Computed values

NbGe in No. 62, spin-orbit: if heavy; r2SCAN; logarithmic mean energy of the phonons that couple in r2SCAN, with any correction for spin-orbit coupling 12.8 meV; London penetration depth without defects in r2SCAN, with any correction for spin-orbit coupling 85 nm; coherence length without defects in r2SCAN, with any correction for spin-orbit coupling 14 nm; spread of the superconducting gap over the Fermi surface in r2SCAN, with any correction for spin-orbit coupling 19 %; product of λ and the phonons' mean square energy in r2SCAN, with any correction for spin-orbit coupling 296 meV²
(10-1) Re2TlKO8 surface in No. 1; r2SCAN; surface energy 0.16 J/m²
Bi2InLi3 in No. 122; r2SCAN+rVV10; density 5.97 g/cm³; energy above competing phases -17 meV/atom; cohesive energy 2.54 eV/atom
SnPt2SiSe2 in No. 4, temperature: 900, bands: hse06, carriers: holes, doping: 19; AMSET without the carriers' screening of phonons (r2SCAN's bands fitted to HSE06's, with spin-orbit coupling); mobility of holes at 900 K by AMSET 66 cm²/(V s); mobility of holes at 900 K by AMSET along the second-best axis 48 cm²/(V s); share of polar phonons in the pure crystal's scattering of holes at 900 K 89 %; rate at which polar phonons scatter holes in the pure crystal at 900 K 49.8 per ps; mobility with 10¹⁹ holes per cm³ at 900 K by AMSET 57 cm²/(V s); conductivity with 10¹⁹ holes per cm³ at 900 K by AMSET 92 S/cm
BN in P63/mmc, temperature: 300, bands: hse06, carriers: holes, doping: 19; strained cells' levels (r2SCAN, without spin-orbit coupling); holes' deformation potential 2.5 eV
(118) Ga2Ge2Se surface in No. 141; r2SCAN; surface energy 0.76 J/m²
Ba3BN3 in No. 19; r2SCAN; shear modulus 17 GPa; Young's modulus 46 GPa
(010) Cd3Li2SiTe6 surface in No. 1; r2SCAN (remark: perhaps lowered by a distortion); surface energy 0.26 J/m²